First-principles data

* hexagonal BaKSb (space group P63/mmc): r2SCAN+rVV10 calculated density 4.32 g cm⁻³, energy above the convex hull of competing phases -62 meV/atom, cohesion energy 3.01 eV per atom
* La3Pd2Al7 (space group R-3m): DFT (PBEsol) calculated density 5.67 g cm⁻³, D(EF) 0.48 per eV per atom
* cinnabar-type mercuric oxide: r2SCAN meta-GGA calculated density 10.71 g cm⁻³, energy above the convex hull of competing phases -386 meV/atom, cohesion energy 2.05 eV per atom [lab value: density 11.14 g/cm³ (trigonal); HgO (Pnma): cohesive energy 401.32 kJ/mol (enthalpy of atomisation at 298.15 K)]
* LiMoO3(OH)·H2O (space group P21): r2SCAN+rVV10 calculated density 3.36 g cm⁻³, energy above the convex hull of competing phases 31 meV/atom, cohesion energy 4.57 eV per atom